First-principles data

According to GGA-PBEsol, PdSr3Ba (I4mm, tetragonal) has a density of states N(E) averaged over approximately E_F ± 0.2 eV of 0.698 states/eV per atom, a Hill shear modulus of 10.38 GPa, a polycrystalline Young's modulus (Hill) of 25.51 GPa, a c11 of 36.63 GPa, a c12 of 10.21 GPa and a c13 of 7.69 GPa.